DFT results

formula, symmetry, theory, result
CaNiAl₂, Cmcm, DFT-r2SCAN, average QTAIM charge of Ca 1.34 e; average QTAIM charge of Ni -2.96 e; average QTAIM charge of Al 0.81 e
ScTi2Zn3, P4/mmm, DFT-r2SCAN, average QTAIM charge of Sc 1.42 e; average QTAIM charge of Ti 1.09 e; average QTAIM charge of Zn -1.20 e
LiCa₂BiSe₄, P2/m, r2SCAN+rVV10, average QTAIM charge of Li 0.91 e; average QTAIM charge of Ca 1.49 e; average QTAIM charge of Bi 1.24 e; average QTAIM charge of Se -1.28 e
ScMgPtZn, F4̄3m, DFT-r2SCAN, average QTAIM charge of Sc 1.58 e; average QTAIM charge of Mg 1.59 e; average QTAIM charge of Pt -2.41 e; average QTAIM charge of Zn -0.75 e
HfVW, Imma, DFT-r2SCAN, average QTAIM charge of Hf 1.29 e; average QTAIM charge of V 0.21 e; average QTAIM charge of W -1.50 e
La₂MgMoO₆, P2₁/c, r2SCAN+U, average QTAIM charge of La 2.14 e; average QTAIM charge of Mg 1.76 e; average QTAIM charge of Mo 2.30 e; average QTAIM charge of O -1.39 e
Li₂RaMnV₂O₈, P3̄, r2SCAN+U, average QTAIM charge of Li 0.90 e; average QTAIM charge of Ra 1.65 e; average QTAIM charge of Mn 1.63 e; average QTAIM charge of V 2.24 e; average QTAIM charge of O -1.20 e
LaAl(PO₄)₂, P3̄, DFT-r2SCAN, average QTAIM charge of La 2.30 e; average QTAIM charge of Al 2.63 e; average QTAIM charge of P 3.90 e; average QTAIM charge of O -1.59 e
BiU₃N₄, P4/mmm, DFT-r2SCAN, average QTAIM charge of Bi -0.92 e; average QTAIM charge of U 2.24 e; average QTAIM charge of N -1.45 e
Ag2ZnInS4, I-4, DFT-r2SCAN, average QTAIM charge of Ag 0.48 e; average QTAIM charge of Zn 0.96 e; average QTAIM charge of In 1.34 e; average QTAIM charge of S -0.81 e
FeAlH₃, Cmcm, r2SCAN+rVV10, average QTAIM charge of Fe -1.08 e; average QTAIM charge of Al 2.19 e; average QTAIM charge of H -0.37 e
CsPu(SO₄)₂, R3̄, r2SCAN+U, average QTAIM charge of Cs 0.93 e; average QTAIM charge of Pu 2.32 e; average QTAIM charge of S 4.08 e; average QTAIM charge of O -1.43 e
Ba₆AgIn₅, Cmmm, DFT-r2SCAN, average QTAIM charge of Ba 1.12 e; average QTAIM charge of Ag -1.07 e; average QTAIM charge of In -1.13 e
Ag₅GaTe₆, C2/m, r2SCAN+rVV10, average QTAIM charge of Ag 0.18 e; average QTAIM charge of Ga 0.65 e; average QTAIM charge of Te -0.26 e
RuPt₂Al₄, R3̄m, DFT-r2SCAN, average QTAIM charge of Ru -1.65 e; average QTAIM charge of Pt -3.35 e; average QTAIM charge of Al 2.09 e
V₃WMo₈, Immm, DFT-r2SCAN, average QTAIM charge of V 0.72 e; average QTAIM charge of W -0.31 e; average QTAIM charge of Mo -0.23 e
olivine lithium cobalt phosphate, -, r2SCAN+U, average QTAIM charge of Li 0.91 e; average QTAIM charge of Co 1.48 e; average QTAIM charge of P 3.86 e; average QTAIM charge of O -1.56 e
ZrTaSb, I4/mmm, DFT-r2SCAN, average QTAIM charge of Zr 1.29 e; average QTAIM charge of Ta 0.25 e; average QTAIM charge of Sb -1.54 e
FrIn(SO₄)₂, C2/m, DFT-r2SCAN, average QTAIM charge of Fr 0.95 e; average QTAIM charge of In 2.17 e; average QTAIM charge of S 4.10 e; average QTAIM charge of O -1.41 e
YAlSi, Cmcm, DFT-r2SCAN, average QTAIM charge of Y 1.55 e; average QTAIM charge of Al 0.76 e; average QTAIM charge of Si -2.31 e
V₂Ir₅Pt, Amm2, DFT-r2SCAN, average QTAIM charge of V 1.40 e; average QTAIM charge of Ir -0.45 e; average QTAIM charge of Pt -0.57 e
Ca₂YPt₇P₃, I4̄m2, DFT-r2SCAN, average QTAIM charge of Ca 1.45 e; average QTAIM charge of Y 1.82 e; average QTAIM charge of Pt -0.62 e; average QTAIM charge of P -0.12 e
Mg₆CuGa, I4/mmm, DFT-r2SCAN, average QTAIM charge of Mg 0.69 e; average QTAIM charge of Cu -1.89 e; average QTAIM charge of Ga -2.25 e
Cs3Np3ZrS8, R-3m, r2SCAN+rVV10, average QTAIM charge of Cs 0.80 e; average QTAIM charge of Np 1.88 e; average QTAIM charge of Zr 2.19 e; average QTAIM charge of S -1.28 e
CuPH2Se4, P1, DFT-r2SCAN, average QTAIM charge of Cu 0.42 e; average QTAIM charge of P 0.48 e; average QTAIM charge of H -0.01 e; average QTAIM charge of Se -0.22 e
Ca2RhCuSn4, Amm2, DFT-r2SCAN, average QTAIM charge of Ca 1.37 e; average QTAIM charge of Rh -1.12 e; average QTAIM charge of Cu -0.51 e; average QTAIM charge of Sn -0.28 e
Ba₂Pd₃As, Pmm2, DFT-r2SCAN, average QTAIM charge of Ba 1.31 e; average QTAIM charge of Pd -0.65 e; average QTAIM charge of As -0.67 e
Fr₂TlFeO₄, I4̄, r2SCAN+U, average QTAIM charge of Fr 0.85 e; average QTAIM charge of Tl 1.42 e; average QTAIM charge of Fe 1.79 e; average QTAIM charge of O -1.23 e
MnPd₄PtP, P4/mmm, DFT-r2SCAN, average QTAIM charge of Mn 1.03 e; average QTAIM charge of Pd -0.11 e; average QTAIM charge of Pt -0.68 e; average QTAIM charge of P 0.09 e
Pb2P3O10, Cm, DFT-r2SCAN, average QTAIM charge of Pb 1.68 e; average QTAIM charge of P 3.85 e; average QTAIM charge of O -1.49 e
KHf₂S₄, P2/m, r2SCAN+rVV10, average QTAIM charge of K 0.83 e; average QTAIM charge of Hf 2.12 e; average QTAIM charge of S -1.27 e
Cu₇Al₃, C2/m, DFT-r2SCAN, average QTAIM charge of Cu -0.66 e; average QTAIM charge of Al 1.53 e